We ran r2SCAN-D4//ωB97X-D3(BJ) on the gas-phase oxygen transfer CuCl + N2O → CuOCl + N2 (remark: the same calculation in ωB97M-V missed its lab check on activation energies) and found that its enthalpy of the transition state at 298 K relative to the separated reactants for step 2 of 2 on the triplet pathway is 100.8 kJ/mol.
When the gas-phase oxidative addition of SiH2Cl2 to Pt(CH3)2 to form Pt(SiH2Cl)(CH3)2Cl is calculated with r2SCAN-D4//ωB97X-D3(BJ) (remark: the same calculation in ωB97M-V missed its lab check on activation energies), the ΔH_TS (298 K, singlet, step 2 of 2, vs. separated reactants) is -70.5 kJ/mol.
When the addition reaction MoO2I2 + HCHO → Mo(HCOO)(OH)I2 in the gas phase is calculated with r2SCAN-D4//ωB97X-D3(BJ) (remark: not checked against measurements), the ΔH_TS (298 K, singlet, step 1 of 2, vs. separated reactants) is 58.3 kJ/mol.
We ran PBE0-D3(BJ)//ωB97X-D3(BJ) on the gas-phase ligand exchange Ir(MeCp)(chd) + AlCl3 → Ir(chd)Cl + Al(MeCp)Cl2 (chd: 1,3-cyclohexadiene) (remark: not checked against measurements) and found that its ΔH_TS (298 K, singlet, step 1 of 2, vs. separated reactants) is 6.7 kJ/mol.
We ran PW6B95-D3(BJ)//ωB97X-D3(BJ) on the gas-phase oxidative addition Ru(chd)(CO)2 + HCl → RuH(chd)Cl(CO)2 (chd: 1,3-cyclohexadiene) (remark: the same calculation in ωB97M-V missed its lab check on activation energies; part of the path wasn't followed, so the barrier may be higher; a lower saddle may exist) and found that its ΔH_TS (298 K, singlet, step 1 of 2, vs. separated reactants) is -24.5 kJ/mol.
We ran ωB97M-V//ωB97X-D3(BJ) on the gas-phase oxidative addition of H2 to Ru(CO)3 to form RuH2(CO)3 (remark: this method missed its lab check on activation energies) and found that its ΔH_TS (298 K, singlet, step 2 of 2, vs. separated reactants) is -73.0 kJ/mol.
We ran r2SCAN-D4//ωB97X-D3(BJ) on the gas-phase ligand exchange Nb((CH3)3CN)(N(CH3)2)3 + BH3 → NbH((CH3)3CN)(N(CH3)2)2 + BH2N(CH3)2 (remark: not checked against measurements) and found that its ΔH_TS (298 K, singlet, step 2 of 2, vs. separated reactants) is -91.1 kJ/mol.
When the gas-phase reaction HfCl4 + SiH3OSiOSiH3 → Hf(SiCl(OSiH3)2)Cl3 (second reactant: a molecular model of a twofold Si, which is a silylene; surface modeled: silica) is calculated with PBE0-D3(BJ)//ωB97X-D3(BJ) (remark: not checked against measurements), the ΔH_TS (298 K, singlet, step 1 of 2, vs. separated reactants) is -58.9 kJ/mol.
When the gas-phase ligand exchange Ir(EtCp)(chd) + AlCl3 → Ir(chd)Cl + Al(EtCp)Cl2 (chd: 1,3-cyclohexadiene) is calculated with PBE0-D3(BJ)//ωB97X-D3(BJ) (remark: not checked against measurements), the ΔH_TS (298 K, singlet, step 1 of 2, vs. separated reactants) is -1.9 kJ/mol.
When the addition reaction MoO2Br2 + NH3 → Mo(NH2O)(OH)Br2 in the gas phase is calculated with r2SCAN-D4//ωB97X-D3(BJ) (remark: not checked against measurements; part of the path wasn't followed, so the barrier may be higher), the enthalpy of the transition state at 298 K relative to the separated reactants for step 2 of 2 on the triplet pathway is 309.3 kJ/mol.
We ran ωB97M-V//ωB97X-D3(BJ) on the gas-phase protolysis Ru(C2H5)Cp(CO)2 + HCOOH → Ru(HCOO)Cp(CO)2 + C2H6 (remark: this method missed its lab check on activation energies; one step's saddle wasn't found in DFT) and found that its ΔH_TS (298 K, singlet, step 1 of 2, vs. separated reactants) is 99.4 kJ/mol.
We ran CCSD(T)//ωB97X-D3(BJ) on the gas-phase oxidative addition of H2 to Co(CH2CHCH2)(CO)2 to form CoH2(CH2CHCH2)(CO)2 (remark: the same calculation in ωB97M-V missed its lab check on activation energies; a large T1 diagnostic; its basis overbinds saddles with such heavy atoms, so the barrier is probably too low) and found that its ΔH_TS (298 K, singlet, step 1 of 2, vs. separated reactants) is 0.3 kJ/mol.
We ran PBE0-D3(BJ)//ωB97X-D3(BJ) on the gas-phase silylation Ir(acac)(CO)2 + SiHCl3 → Ir(SiCl3)(CO)2 + Hacac (Hacac: acetylacetone (enol), acac: acetylacetonate) (remark: not checked against measurements) and found that its ΔH_TS (298 K, singlet, step 2 of 2, vs. separated reactants) is 76.9 kJ/mol.
We ran CCSD(T)//ωB97X-D3(BJ) on the gas-phase formation of SiHCl3 and AlH2Cl from SiCl4 and AlH3 via ligand exchange (remark: not checked against measurements) and found that its ΔH_TS (298 K, singlet, step 1 of 2, vs. separated reactants) is 9.4 kJ/mol.
We ran PW6B95-D3(BJ)//ωB97X-D3(BJ) on the gas-phase formation of WH(O)F3 and AlH2F from WOF4 and AlH3 via ligand exchange (remark: not checked against measurements) and found that its ΔH_TS (298 K, singlet, step 2 of 2, vs. separated reactants) is -97.4 kJ/mol.
We ran ωB97M-V//ωB97X-D3(BJ) on the gas-phase formation of MoClF5 and Al(CH3)2F from MoF6 and Al(CH3)2Cl via ligand exchange (remark: not checked against measurements) and found that its ΔH_TS (298 K, singlet, step 2 of 2, vs. separated reactants) is 14.3 kJ/mol.
We ran PW6B95-D3(BJ)//ωB97X-D3(BJ) (ωB97X-V for some structures) on the gas-phase formation of CoCl(CO)3 and Al(CH2CHCH2)Cl2 from Co(CH2CHCH2)(CO)3 and AlCl3 via ligand exchange (remark: not checked against measurements) and found that its ΔH_TS (298 K, singlet, step 1 of 2, vs. separated reactants) is -17.4 kJ/mol.
We ran PBE0-D3(BJ)//ωB97X-D3(BJ) on the formation of IrI(CO)2 and SiH2IOC(CH3)(CHC(CH3)(O)) from Ir(acac)(CO)2 and SiH2I2 via gas-phase ligand exchange (acac: acetylacetonate) (remark: not checked against measurements) and found that its ΔH_TS (298 K, singlet, step 1 of 2, vs. separated reactants) is 67.0 kJ/mol.
We ran PBE0-D3(BJ)//ωB97X-D3(BJ) on the gas-phase silylation Ir(C2H4)2Cp + SiH4 → Ir(C2H4)2(SiH3) + CpH (remark: not checked against measurements) and found that its ΔH_TS (298 K, singlet, step 2 of 2, vs. separated reactants) is 100.9 kJ/mol.
We ran PBE0-D3(BJ)//ωB97X-D3(BJ) on the gas-phase ligand exchange Ni(CH2CHCH2)Cp + AlH3 → NiH(CH2CHCH2) + AlH2Cp (remark: not checked against measurements) and found that its ΔH_TS (298 K, singlet, step 1 of 2, vs. separated reactants) is -16.7 kJ/mol.
We ran r2SCAN-D4//ωB97X-D3(BJ) on the gas-phase oxidative addition of SiH2Cl2 to RhCl(CO) to form Rh(SiH2Cl)Cl2(CO) (remark: the same calculation in ωB97M-V missed its lab check on activation energies; a lower saddle may exist) and found that its ΔH_TS (298 K, singlet, step 2 of 2, vs. separated reactants) is -97.2 kJ/mol.
When the gas-phase formation of Ir(SiH3)(CO)3 and HCl from IrCl(CO)3 and SiH4 by silylation is calculated with PBE0-D3(BJ)//ωB97X-D3(BJ) (remark: not checked against measurements), the ΔH_TS (298 K, singlet, step 2 of 2, vs. separated reactants) is 50.6 kJ/mol.
When the gas-phase silylation RuCp2 + SiH4 → Ru(SiH3)Cp + CpH is calculated with PBE0-D3(BJ)//ωB97X-D3(BJ) (remark: not checked against measurements), the ΔH_TS (298 K, singlet, step 1 of 2, vs. separated reactants) is 144.1 kJ/mol.
We ran PW6B95-D3(BJ)//ωB97X-D3(BJ) on the gas-phase silylation Pt(acac)2 + SiH4 → Pt(SiH3)(acac) + Hacac (Hacac: acetylacetone (enol), acac: acetylacetonate) (remark: not checked against measurements; a far lower saddle may exist) and found that its ΔH_TS (298 K, singlet, step 2 of 2, vs. separated reactants) is 54.3 kJ/mol.
When the gas-phase conversion of NbBr5 to Nb(NH2NH)Br4 via protonolysis by N2H4 with release of HBr is calculated with PBE0-D3(BJ)//ωB97X-D3(BJ) (remark: the same calculation in ωB97M-V missed its lab check on activation energies), the ΔH_TS (298 K, singlet, step 2 of 2, vs. separated reactants) is -56.2 kJ/mol.
We ran PBE0-D3(BJ)//ωB97X-D3(BJ) (ωB97X-V for some structures) on the gas-phase protolysis Ni(acac)2 + N2H4 → Ni(NH2NH)(acac) + Hacac (Hacac: acetylacetone (enol), acac: acetylacetonate) (remark: the same calculation in ωB97M-V missed its lab check on activation energies; a ground state's spin is unsure; spin-contaminated) and found that its ΔH_TS (298 K, singlet, step 2 of 2, vs. separated reactants) is 36.0 kJ/mol.
When the gas-phase formation of WO(SiH3)F3 and SiH3F from WOF4 and Si2H6 by silylation is calculated with PW6B95-D3(BJ)//ωB97X-D3(BJ) (remark: not checked against measurements; DFT didn't confirm the whole path; part of the path wasn't followed, so the barrier may be higher), the relative enthalpy ΔH of the singlet TS at 298 K (separated reactants as zero) is 132.3 kJ/mol.
We ran r2SCAN-D4//ωB97X-D3(BJ) on the gas-phase oxygen transfer Ru(dmbd)(CO)2 + N2O → RuO(dmbd)(CO)2 + N2 (dmbd: 2,3-dimethylbutadiene) (remark: the same calculation in ωB97M-V missed its lab check on activation energies; spin-contaminated; part of the path wasn't followed, so the barrier may be higher) and found that its relative enthalpy ΔH of the singlet TS at 298 K (separated reactants as zero) is 66.7 kJ/mol.
We ran PBE0-D3(BJ)//ωB97X-D3(BJ) on the gas-phase silylation Ir(acac)(CO)2 + SiH2Cl2 → Ir(SiHCl2)(CO)2 + Hacac (Hacac: acetylacetone (enol), acac: acetylacetonate) (remark: not checked against measurements) and found that its ΔH_TS (298 K, singlet, step 2 of 2, vs. separated reactants) is 82.9 kJ/mol.
When the gas-phase protolysis Pt(MeCp)(CH3)3 + HCl → Pt(MeCp)(CH3)2Cl + CH4 is calculated with ωB97M-V//ωB97X-D3(BJ) (remark: this method missed its lab check on activation energies), the ΔH_TS (298 K, singlet, step 2 of 2, vs. separated reactants) is 104.5 kJ/mol.
We ran ωB97M-V//ωB97X-D3(BJ) on the gas-phase formation of Ir(C2H5)F5 and Zn(C2H5)F from IrF6 and Zn(C2H5)2 via ligand exchange (remark: not checked against measurements; one step's saddle wasn't found in DFT; strong spin-orbit coupling is left out) and found that its transition-state enthalpy at 298 K (relative to the separated reactants, quartet path, step 2 of 2) is -138.2 kJ/mol.
When the gas-phase oxidative addition of H2 to RhCl(PF3)2 to form RhH2Cl(PF3)2 is calculated with r2SCAN-D4//ωB97X-D3(BJ) (remark: the same calculation in ωB97M-V missed its lab check on activation energies), the ΔH_TS (298 K, singlet, step 2 of 2, vs. separated reactants) is -39.8 kJ/mol.